DFT results

Crystal & System & Functional & Remark & Result \\
\hline
shorted FeCAP made of (001)-oriented Pca21 Hf0.5Zr0.5O2 and (111)-oriented, tantalum-terminated TaN electrodes & 8 cation planes thick, ordered alloy, rock-salt TaN strained to fit the film, abrupt single-domain model, polarization counted from cubic fluorite, with 1 O removed for each outermost cation at its top interface, polarized toward the top interface & RPBE on r2SCAN+rVV10 geometries & not checked against measurements; an electrode reconstructed & out-of-plane electric field in the film (negative if it opposes the polarization) -2.1 MV/cm \\
a shorted capacitor of wurtzite Al0.86B0.14N (0001) between Ru(0001) electrodes & 8 cation planes thick, ordered alloy with zigzag chains of the rarer cation, hcp Ru strained to fit the film, single domain & TASK on r2SCAN+rVV10 geometries & not checked against measurements; an interface reacted & out-of-plane electric field in the film (negative if it opposes the polarization) 4.0 MV/cm \\
wurtzite Al0.67Sc0.33N(0001) grown on W(110) and capped with Al(111), under short-circuit conditions & 8 cation planes thick, ordered alloy with zigzag chains of the rarer cation, bcc W and fcc Al strained to fit the film, abrupt single-domain model, polarized toward the top interface & LDA on r2SCAN+rVV10 geometries & not checked against measurements & out-of-plane electric field in the film (negative if it opposes the polarization) 0.8 MV/cm \\
zero-bias MIM junction of FE Hf0.5Zr0.5O2(001) (Pca2_1) with Mo(110) on both sides & 8 cation planes thick, ordered alloy, bcc Mo strained to fit the film, abrupt single-domain model, polarization counted from cubic fluorite, with Zn in place of all the outermost cations and 1 O removed for each outermost cation at its top interface, polarized away from the top interface & PBEsol on r2SCAN+rVV10 geometries & not checked against measurements & out-of-plane electric field in the film (negative if it opposes the polarization) -5.6 MV/cm \\
a shorted capacitor of wurtzite Al0.67Sc0.33N (0001) between Ti-ended TiN(111) electrodes & 8 cation planes thick, ordered alloy with zigzag chains of the rarer cation, rock-salt TiN strained to fit the film, abrupt single-domain model, with W in place of the metal of the electrode's first plane at its top interface, polarized away from the top interface & LDA on r2SCAN+rVV10 geometries & not checked against measurements; the electrode is strained by up to 5.6%; an electrode reconstructed & out-of-plane electric field in the film (negative if it opposes the polarization) 4.9 MV/cm \\
a shorted capacitor of polar (Pca21) Hf0.5Zr0.5O2 (001) between Ti-ended TiN(111) electrodes & 8 cation planes thick, ordered alloy, rock-salt TiN strained to fit the film, abrupt single-domain model, polarization counted from cubic fluorite, with Hf in place of all the outermost cations at its top interface, polarized toward the top interface & RPBE on r2SCAN+rVV10 geometries & not checked against measurements & out-of-plane electric field in the film (negative if it opposes the polarization) 0.5 MV/cm \\
(100) slab of the tetragonal P42/nmc polymorph of ZrO2 between short-circuited Ru(0001) capacitor plates & 8 cation planes thick, clamped to the polar phase's lattice, pseudocubic indices, fourfold axis in the plane along the polar phase's long axis, hcp Ru strained to fit the film, abrupt single-domain model & RPBE on r2SCAN+rVV10 geometries & not checked against measurements; the electrode is strained by up to 5.5%; the film's middle turned polar & out-of-plane electric field in the film (magnitude) 1.2 MV/cm \\
zero-bias MIM junction of FE Hf0.5Zr0.5O2(111) (Pca2_1) with Ru(0001) on both sides & 6 cation monolayers, chemically ordered alloy, epitaxially strained hcp Ru, ideal abrupt monodomain, nonpolar reference cubic fluorite, Mo substituted for the electrode metal in the plane next to the film at the top interface, P pointing toward the bottom, away from the top interface & LDA on r2SCAN+rVV10 geometries & not checked against measurements & out-of-plane electric field in the film (negative if it opposes the polarization) 5.3 MV/cm \\
shorted FeCAP made of (001)-oriented Pca21 HfO2 and (111)-oriented, titanium-terminated TiN electrodes & 8 cation planes thick, rock-salt TiN strained to fit the film, abrupt single-domain model, polarization counted from cubic fluorite, with 1 O removed for each outermost cation at its top interface, polarized away from the top interface & r2SCAN+rVV10 & not checked against measurements & out-of-plane electric field in the film (negative if it opposes the polarization) -0.4 MV/cm \\
tetragonal (P4mm) BaTiO3(001) sandwiched between SrO-terminated SrMoO3(001) electrodes under short-circuit conditions & film: 17 cation layers, termination: TiO2, electrodes: SrMoO3 (cubic perovskite) strained to the film, model: abrupt single-domain & PBEsol in Quantum ESPRESSO on r2SCAN+rVV10 geometries & not checked against measurements; carriers spilled into the film in r2SCAN+rVV10, so barriers and fields reflect a pinned band edge, not the interface & out-of-plane electric field in the film (negative if it opposes the polarization) -1.3 MV/cm \\
shorted thin-film capacitor of wurtzite-structured AlN(0001) with Ti-terminated TiN(111) as top and bottom electrodes & 8 cation planes thick, rock-salt TiN strained to fit the film, abrupt single-domain model, with 2/3 N added for each outermost cation at its top interface, polarized away from the top interface & TASK on r2SCAN+rVV10 geometries & not checked against measurements; an electrode reconstructed & out-of-plane electric field in the film (negative if it opposes the polarization) -3.5 MV/cm \\
shorted capacitor of polar (Pca21) Hf0.5Zr0.5O2 (001) on Ti-ended TiN(111) and under W(110) & 8 cation planes thick, ordered alloy, rock-salt TiN and bcc W strained to fit the film, abrupt single-domain model, polarization counted from cubic fluorite, polarized away from the top interface & RPBE on r2SCAN+rVV10 geometries & not checked against measurements; the film became distorted at an interface & out-of-plane electric field in the film (negative if it opposes the polarization) -5.3 MV/cm \\
tetragonal BaTiO3(001) thin film (space group P4mm) with chromium (001) top and bottom electrodes shorted together & 16 cation planes thick, ending in TiO2 below and BaO above, bcc Cr strained to fit the film, abrupt single-domain model, polarized away from the top interface & PBEsol on r2SCAN+rVV10 geometries & not checked against measurements; carriers spilled into the film in r2SCAN+rVV10, so barriers and fields reflect a pinned band edge, not the interface & out-of-plane electric field in the film (negative if it opposes the polarization) 1.5 MV/cm \\
a shorted capacitor of tetragonal (P4mm) PbTiO3 (001) between Ru-ended RuAl(001) electrodes & 16 cation planes thick, ending in TiO2 below and PbO above, CsCl-type RuAl strained to fit the film, abrupt single-domain model, polarized toward the top interface & LDA on r2SCAN+rVV10 geometries & not checked against measurements; the electrode is strained by up to 8.0% & out-of-plane electric field in the film (negative if it opposes the polarization) -0.6 MV/cm \\
shorted thin-film capacitor of wurtzite-structured Ga0.67Sc0.33N(0001) with Zr-terminated ZrN(111) as top and bottom electrodes & film thickness 8 cation layers, ordered zigzag chains of the minor cation, B1-ZrN constrained to the film's in-plane lattice, one domain & LDA on r2SCAN+rVV10 geometries & not checked against measurements; an interface reacted; carriers spilled into the film in r2SCAN+rVV10, so barriers and fields reflect a pinned band edge, not the interface & out-of-plane electric field in the film (negative if it opposes the polarization) 6.7 MV/cm \\
a shorted capacitor of polar (Pca21) Hf0.5Zr0.5O2 (001) between W(110) electrodes & 8 cation planes thick, ordered alloy, bcc W strained to fit the film, abrupt single-domain model, polarization counted from cubic fluorite, with 1/6 O removed for each outermost cation at its top interface, polarized away from the top interface & TASK on r2SCAN+rVV10 geometries & not checked against measurements & out-of-plane electric field in the film (negative if it opposes the polarization) 3.3 MV/cm \\
wurtzite Al0.67Sc0.33N(0001) film sandwiched between two Mo(110) electrodes under short-circuit boundary conditions & 8 cation planes thick, ordered alloy with zigzag chains of the rarer cation, bcc Mo strained to fit the film, single domain, with Ga in place of all the outermost cations at its top interface, polarized away from the top interface & r2SCAN+rVV10 & not checked against measurements; an interface reacted & out-of-plane electric field in the film (negative if it opposes the polarization) 4.8 MV/cm \\
tetragonal BaTiO3(001) thin film (space group P4mm) with platinum (001) top and bottom electrodes shorted together & BaO-terminated film of 25 cation planes between fcc Pt electrodes strained to fit it, abrupt single-domain & PBEsol on r2SCAN+rVV10 geometries & not checked against measurements & out-of-plane electric field in the film (negative if it opposes the polarization) 0.9 MV/cm \\
a shorted capacitor of tetragonal (P4mm) PbZr0.5Ti0.5O3 (001) between TiN(001) electrodes & 17 cation planes thick, ending in PbO, ordered alloy, rock-salt TiN strained to fit the film, abrupt single-domain model & PBEsol on r2SCAN+rVV10 geometries & not checked against measurements; the electrode is strained by up to 5.5%; sensitive to spin; a band edge is near the Fermi level in r2SCAN+rVV10, so carriers may spill into the film & out-of-plane electric field in the film (negative if it opposes the polarization) 1.3 MV/cm \\
MFM capacitor of wurtzite-structure Al0.67Sc0.33N (0001) on Pt(111) and under Au(111), with the electrodes shorted & 8 cation planes thick, ordered alloy with zigzag chains of the rarer cation, fcc Pt and fcc Au strained to fit the film, abrupt single-domain model, polarized toward the top interface & RPBE on r2SCAN+rVV10 geometries & not checked against measurements & out-of-plane electric field in the film (negative if it opposes the polarization) -1.7 MV/cm \\
short-circuited Rh(111)/Hf0.5Zr0.5O2(111)/Rh(111) capacitor with the film in the ferroelectric Pca2_1 phase & 6 cation planes thick, ordered alloy, fcc Rh strained to fit the film, abrupt single-domain model, polarization counted from cubic fluorite, with 1/2 O added and 1/2 H added for each outermost cation at its top interface, polarized toward the top interface & r2SCAN+rVV10 & not checked against measurements & out-of-plane electric field in the film (negative if it opposes the polarization) 2.7 MV/cm \\
tetragonal PbTiO3(001) thin film (space group P4mm) with copper (001) top and bottom electrodes shorted together & TiO2-terminated film of 17 cation planes between fcc Cu electrodes strained to fit it, abrupt single-domain & r2SCAN+rVV10 & not checked against measurements; the electrode is strained by up to 8.7%; carriers spilled into the film in r2SCAN+rVV10, so barriers and fields reflect a pinned band edge, not the interface & out-of-plane electric field in the film (negative if it opposes the polarization) -3.2 MV/cm \\